- high-pressure clinoenstatite (MgSiO3) in C2/c: r²SCAN fixed-lattice dE_CBM/dT at room temperature -0.31 meV/K, fixed-lattice zero-point renormalisation of the conduction band edge -255 meV, CBM renormalization at room temperature without thermal expansion -299 meV
- Ba2InTaO6 in Fm-3m: r²SCAN fixed-lattice dE_CBM/dT at room temperature -0.45 meV/K, fixed-lattice zero-point renormalisation of the conduction band edge -330 meV, CBM renormalization at room temperature without thermal expansion -408 meV
- CdIn2SiAs4 in I-42m: r²SCAN fixed-lattice dE_CBM/dT at room temperature -0.07 meV/K, fixed-lattice zero-point renormalisation of the conduction band edge -11 meV, CBM renormalization at room temperature without thermal expansion -26 meV
- high-temperature BaGeO3: r²SCAN temperature derivative of the valence band maximum energy at room temperature without thermal expansion 0.91 meV/K, VBM ZPR (fixed lattice) 363 meV, phonon-induced shift of the valence band top at room temperature in a fixed cell 546 meV
- CdI2-type HfS2: r²SCAN fixed-lattice dE_CBM/dT at room temperature -0.12 meV/K, fixed-lattice zero-point renormalisation of the conduction band edge -51 meV, CBM renormalization at room temperature without thermal expansion -67 meV
- Ag2SiS3 in P2_1/c: r²SCAN fixed-lattice dE_CBM/dT at room temperature -0.25 meV/K, fixed-lattice zero-point renormalisation of the conduction band edge -51 meV, CBM renormalization at room temperature without thermal expansion -107 meV
- Lu4Zr3O12 in P1: r²SCAN temperature derivative of the valence band maximum energy at room temperature without thermal expansion 0.38 meV/K, VBM ZPR (fixed lattice) 424 meV, phonon-induced shift of the valence band top at room temperature in a fixed cell 487 meV
- B1 YN: r²SCAN fixed-lattice dE_CBM/dT at room temperature 0.16 meV/K, fixed-lattice zero-point renormalisation of the conduction band edge 0.00 meV, CBM renormalization at room temperature without thermal expansion 33 meV
- marcasite-type RuTe2 in Pnnm: r²SCAN temperature derivative of the valence band maximum energy at room temperature without thermal expansion 0.13 meV/K, VBM ZPR (fixed lattice) 23 meV, phonon-induced shift of the valence band top at room temperature in a fixed cell 49 meV
- RaGaSiH in P3m1: r²SCAN fixed-lattice dE_CBM/dT at room temperature -0.12 meV/K, fixed-lattice zero-point renormalisation of the conduction band edge -23 meV, CBM renormalization at room temperature without thermal expansion -49 meV
- Sr2BN2F in Pnma: r²SCAN temperature derivative of the valence band maximum energy at room temperature without thermal expansion 0.42 meV/K, VBM ZPR (fixed lattice) 200 meV, phonon-induced shift of the valence band top at room temperature in a fixed cell 273 meV
- ordered In0.125Ga0.875As in F-43m: r²SCAN temperature derivative of the valence band maximum energy at room temperature without thermal expansion 0.14 meV/K, VBM ZPR (fixed lattice) 20 meV, phonon-induced shift of the valence band top at room temperature in a fixed cell 49 meV
- SrB2Se6 in Cmc2_1: r²SCAN temperature derivative of the valence band maximum energy at room temperature without thermal expansion 0.41 meV/K, VBM ZPR (fixed lattice) 67 meV, phonon-induced shift of the valence band top at room temperature in a fixed cell 164 meV
- LaVO4 in P4/nbm: r²SCAN fixed-lattice dE_CBM/dT at room temperature -0.26 meV/K, fixed-lattice zero-point renormalisation of the conduction band edge -197 meV, CBM renormalization at room temperature without thermal expansion -239 meV
- Sr(SCN)2 in C2/c: r²SCAN temperature derivative of the valence band maximum energy at room temperature without thermal expansion 0.83 meV/K, VBM ZPR (fixed lattice) 183 meV, phonon-induced shift of the valence band top at room temperature in a fixed cell 365 meV
- powellite (CaMoO4): r²SCAN temperature derivative of the valence band maximum energy at room temperature without thermal expansion 0.46 meV/K, VBM ZPR (fixed lattice) 305 meV, phonon-induced shift of the valence band top at room temperature in a fixed cell 379 meV
- Cu2SiS3 in Cmc21: r²SCAN fixed-lattice dE_CBM/dT at room temperature -0.40 meV/K, fixed-lattice zero-point renormalisation of the conduction band edge -88 meV, CBM renormalization at room temperature without thermal expansion -164 meV
- CdCN2 in R-3m: r²SCAN fixed-lattice dE_CBM/dT at room temperature -0.58 meV/K, fixed-lattice zero-point renormalisation of the conduction band edge -221 meV, CBM renormalization at room temperature without thermal expansion -320 meV
- ordered Ge0.75Si0.25O2 in P3_221: r²SCAN temperature derivative of the valence band maximum energy at room temperature without thermal expansion 0.65 meV/K, VBM ZPR (fixed lattice) 462 meV, phonon-induced shift of the valence band top at room temperature in a fixed cell 586 meV
- Rb4AuICl2 in P2/m: r²SCAN fixed-lattice dE_CBM/dT at room temperature -0.44 meV/K, fixed-lattice zero-point renormalisation of the conduction band edge -76 meV, CBM renormalization at room temperature without thermal expansion -176 meV
- FeAsTe in P21/c: r²SCAN fixed-lattice dE_CBM/dT at room temperature -0.14 meV/K, fixed-lattice zero-point renormalisation of the conduction band edge -33 meV, CBM renormalization at room temperature without thermal expansion -60 meV
- BN in F-43m: r²SCAN temperature derivative of the valence band maximum energy at room temperature without thermal expansion 0.05 meV/K, VBM ZPR (fixed lattice) 209 meV, phonon-induced shift of the valence band top at room temperature in a fixed cell 214 meV
- Sr2MgSb2 in Cmc2_1: r²SCAN fixed-lattice dE_CBM/dT at room temperature -0.09 meV/K, fixed-lattice zero-point renormalisation of the conduction band edge -23 meV, CBM renormalization at room temperature without thermal expansion -41 meV
- BaCuScS3 in Cmcm: r²SCAN fixed-lattice dE_CBM/dT at room temperature -0.14 meV/K, fixed-lattice zero-point renormalisation of the conduction band edge -56 meV, CBM renormalization at room temperature without thermal expansion -80 meV